Computed values

Calculations on AgAl5 [P1] with DFT (PBEsol) (remark: without LO-TO splitting) yield a top optical phonon of 307 cm⁻¹.
With DFT (PBEsol), we obtain for Al2CO [I-42d] (remark: without LO-TO splitting) a top optical phonon of 807 cm⁻¹.
With optB88-vdW, we obtain for HgGeSb2 [R-3m] (remark: without LO-TO splitting) a top optical phonon of 134 cm⁻¹.
Calculations on the cesium lead bromide CsPbBr<sub>3</sub> [No. 140] (-0.8% biaxial strain parallel to (110)) with DFT (PBEsol) (remark: without LO-TO splitting) yield a top optical phonon of 159 cm⁻¹.